formula	system	functional	remark	result
gaseous AlO(OH)	name: hydroxooxoaluminium	ωB97X-D3(BJ)	-	charge on the Al atom from Hirshfeld population analysis (HPA) 0.79 e; Hirshfeld net atomic charge of the lone O substituent at the central Al -0.59 e; OH group charge (Hirshfeld) -0.19 e
gaseous AlHI2⁺	doublet, cation of: hydridodiiodoaluminium	ωB97X-D3(BJ)	-	charge on the Al atom from Hirshfeld population analysis (HPA) 0.60 e; charge on the H atom from Hirshfeld population analysis (HPA) -0.07 e; partial charge per I atom (Hirshfeld) 0.23 e; Hirshfeld atomic spin population of aluminum 0.01; Hirshfeld atomic spin population of hydrogen 0.00; Hirshfeld spin population on each I atom 0.50
gaseous AlCp	name: (cyclopentadienyl)aluminium	ωB97X-D3(BJ)	-	charge on the Al atom from Hirshfeld population analysis (HPA) 0.13 e; Hirshfeld charge of the cyclopentadienyl ligand -0.14 e
gaseous AlCl(NEtMe)	name: chloro(ethylmethylamido)aluminium	ωB97X-D3(BJ)	-	charge on the Al atom from Hirshfeld population analysis (HPA) 0.38 e; charge on the Cl atom from Hirshfeld population analysis (HPA) -0.24 e; Hirshfeld group charge of the methylethylamido (NMeEt) ligand -0.14 e; Hirshfeld atomic spin population of aluminum 0.79; Hirshfeld atomic spin population of chlorine 0.10; Hirshfeld spin population on the NEtMe ligand 0.12
gaseous AlH2(NiPr2)⁺	doublet, cation of: (diisopropylamido)dihydridoaluminium	ωB97X-D3(BJ)	-	charge on the Al atom from Hirshfeld population analysis (HPA) 0.57 e; Hirshfeld charge on each terminal H atom bonded to the central Al -0.12 e; Hirshfeld charge on the diisopropylamido ligand 0.67 e; Hirshfeld atomic spin population of aluminum 0.03; Hirshfeld spin population on each terminal H atom bonded to the central Al 0.01; Hirshfeld spin population on the diisopropylamido ligand 0.94
gaseous Al(MeCp)Me2⁻	doublet, rearranged, anion of: dimethyl(methylcyclopentadienyl)aluminium	ωB97X-D3(BJ)	the ion is at best metastable	charge on the Al atom from Hirshfeld population analysis (HPA) 0.18 e; Hirshfeld atomic spin population of aluminum 0.68
gaseous AlCl2(OSiMe3)⁻	doublet, anion of: dichloro(trimethylsiloxo)aluminium	ωB97X-D3(BJ)	-	charge on the Al atom from Hirshfeld population analysis (HPA) 0.17 e; partial charge per Cl atom (Hirshfeld) -0.36 e; Hirshfeld charge on the trimethylsiloxo ligand -0.47 e; Hirshfeld atomic spin population of aluminum 0.79; Hirshfeld spin population on each Cl atom 0.08; Hirshfeld spin population on the trimethylsiloxo ligand 0.06
gaseous Al(OSiH3)⁺	doublet, cation of: (siloxo)aluminium	ωB97X-D3(BJ)	-	charge on the Al atom from Hirshfeld population analysis (HPA) 1.07 e; Hirshfeld charge on the siloxo ligand -0.07 e; Hirshfeld atomic spin population of aluminum 0.93; Hirshfeld spin population on the siloxo ligand 0.07
gaseous AlMe2(StBu)	name: (tert-butanethiolato)dimethylaluminium	ωB97X-D3(BJ)	-	charge on the Al atom from Hirshfeld population analysis (HPA) 0.51 e; net Hirshfeld charge of each methyl (CH3) ligand -0.18 e; Hirshfeld charge on the tert-butanethiolato ligand -0.15 e
gaseous AlMe2(NCO)⁻	doublet, anion of: (isocyanato)dimethylaluminium	ωB97X-D3(BJ)	-	charge on the Al atom from Hirshfeld population analysis (HPA) 0.18 e; net Hirshfeld charge of each methyl (CH3) ligand -0.33 e; Hirshfeld charge on the isocyanato ligand -0.51 e; Hirshfeld atomic spin population of aluminum 0.75; Hirshfeld spin population per CH3 ligand 0.09; Hirshfeld spin population on the isocyanato ligand 0.07
gaseous AlCl(NMe2)	name: chloro(dimethylamido)aluminium	ωB97X-D3(BJ)	-	charge on the Al atom from Hirshfeld population analysis (HPA) 0.41 e; charge on the Cl atom from Hirshfeld population analysis (HPA) -0.23 e; Hirshfeld charge on the NMe2 ligand -0.18 e; Hirshfeld atomic spin population of aluminum 0.81; Hirshfeld atomic spin population of chlorine 0.09; Hirshfeld spin pop. on NMe2 0.09
gaseous AlMe2(O2CH)⁺	doublet, cation of: (formato)dimethylaluminium	ωB97X-D3(BJ)	-	charge on the Al atom from Hirshfeld population analysis (HPA) 0.70 e; least positive Hirshfeld group charge among the methyl ligands 0.01 e; most positive methyl ligand charge (Hirshfeld) 0.30 e; Hirshfeld charge on the formato ligand -0.01 e; Hirshfeld atomic spin population of aluminum 0.13; minimum stockholder (Hirshfeld) spin population summed over the atoms of one methyl ligand 0.15
gaseous AlH(SiH3)	name: hydrido(silyl)aluminium	ωB97X-D3(BJ)	-	charge on the Al atom from Hirshfeld population analysis (HPA) 0.27 e; Hirshfeld net atomic charge of the lone H substituent at the central Al -0.16 e; Hirshfeld partial charge on the silyl ligand -0.11 e; Hirshfeld atomic spin population of aluminum 0.78; Hirshfeld spin population on the terminal H atom bonded to the central Al 0.07; sum of Hirshfeld atomic spin populations over the silyl ligand 0.15
gaseous AlH(SMe)⁺	singlet, cation of: hydrido(methanethiolato)aluminium	ωB97X-D3(BJ)	-	charge on the Al atom from Hirshfeld population analysis (HPA) 0.90 e; Hirshfeld net atomic charge of the lone H substituent at the central Al -0.04 e; Hirshfeld charge on the methanethiolato ligand 0.15 e
gaseous Al(O2CH)3⁻	doublet, rearranged, anion of: tris(formato)aluminium	ωB97X-D3(BJ)	the ion is at best metastable	charge on the Al atom from Hirshfeld population analysis (HPA) 0.64 e; Hirshfeld atomic spin population of aluminum 0.04
gaseous AlH3(thf)	name: trihydrido(tetrahydrofuran)aluminium	ωB97X-D3(BJ)	-	charge on the Al atom from Hirshfeld population analysis (HPA) 0.27 e; Hirshfeld charge on each terminal H atom bonded to the central Al -0.19 e; Hirshfeld charge on the tetrahydrofuran ligand 0.32 e
gaseous AlHFCl	name: chlorofluorohydridoaluminium	ωB97X-D3(BJ)	-	charge on the Al atom from Hirshfeld population analysis (HPA) 0.63 e; charge on the H atom from Hirshfeld population analysis (HPA) -0.13 e; charge on the F atom from Hirshfeld population analysis (HPA) -0.30 e; charge on the Cl atom from Hirshfeld population analysis (HPA) -0.20 e
gaseous AlH2F⁺	doublet, cation of: fluorodihydridoaluminium	ωB97X-D3(BJ)	-	charge on the Al atom from Hirshfeld population analysis (HPA) 1.01 e; least positive hydrogen partial atomic charge (Hirshfeld) -0.01 e; Hirshfeld charge of the most positive hydrogen atom 0.22 e; charge on the F atom from Hirshfeld population analysis (HPA) -0.22 e; Hirshfeld atomic spin population of aluminum 0.20; lowest Hirshfeld spin population on a single H atom 0.08
gaseous AlH(NCO)	name: hydrido(isocyanato)aluminium	ωB97X-D3(BJ)	-	charge on the Al atom from Hirshfeld population analysis (HPA) 0.45 e; charge on the H atom from Hirshfeld population analysis (HPA) -0.14 e; Hirshfeld charge on the isocyanato ligand -0.31 e; Hirshfeld atomic spin population of aluminum 0.80; Hirshfeld atomic spin population of hydrogen 0.12; Hirshfeld spin population on the isocyanato ligand 0.08
gaseous AlMe2(CH2SiMe3)⁻	doublet, anion of: dimethyl(trimethylsilylmethyl)aluminium	ωB97X-D3(BJ)	the ion is at best metastable	charge on the Al atom from Hirshfeld population analysis (HPA) 0.08 e; net Hirshfeld charge of each methyl (CH3) ligand -0.33 e; Hirshfeld charge on the trimethylsilylmethyl ligand -0.41 e; Hirshfeld atomic spin population of aluminum 0.74; Hirshfeld spin population per CH3 ligand 0.08; Hirshfeld spin population on the trimethylsilylmethyl ligand 0.09
gaseous AlMe3(C2H4)⁻	doublet, anion of: (ethylene)trimethylaluminium	ωB97X-D3(BJ)	-	charge on the Al atom from Hirshfeld population analysis (HPA) 0.41 e; net Hirshfeld charge of each methyl (CH3) ligand -0.34 e; stockholder (Hirshfeld) charge on the coordinated ethene -0.40 e; Hirshfeld atomic spin population of aluminum 0.07; Hirshfeld spin population per CH3 ligand 0.02; Hirshfeld spin population on the ethylene ligand 0.90
gaseous AlMeCl2⁺	doublet, cation of: dichloro(methyl)aluminium	ωB97X-D3(BJ)	-	charge on the Al atom from Hirshfeld population analysis (HPA) 0.73 e; Hirshfeld charge of the methyl ligand 0.34 e; partial charge per Cl atom (Hirshfeld) -0.04 e; Hirshfeld atomic spin population of aluminum 0.15; Hirshfeld spin population of the methyl group 0.72; Hirshfeld spin population on each Cl atom 0.06
gaseous AlMe(OSiH3)	name: methyl(siloxo)aluminium	ωB97X-D3(BJ)	-	charge on the Al atom from Hirshfeld population analysis (HPA) 0.46 e; Hirshfeld charge of the methyl ligand -0.16 e; Hirshfeld charge on the siloxo ligand -0.30 e; Hirshfeld atomic spin population of aluminum 0.77; Hirshfeld spin population of the methyl group 0.16; Hirshfeld spin population on the siloxo ligand 0.07
gaseous AlCl3(AsH3)⁺	doublet, in loosely held pieces, cation of: (arsine)trichloroaluminium	ωB97X-D3(BJ)	DFT may falsely share the charge between the ion's pieces	charge on the Al atom from Hirshfeld population analysis (HPA) 0.60 e; least positive chlorine partial atomic charge (Hirshfeld) -0.12 e; Hirshfeld charge of the most positive chlorine atom -0.06 e; Hirshfeld atomic spin population of aluminum 0.01; lowest Hirshfeld spin population on a single Cl atom 0.00; maximum Hirshfeld spin population ρ_s(Cl) 0.18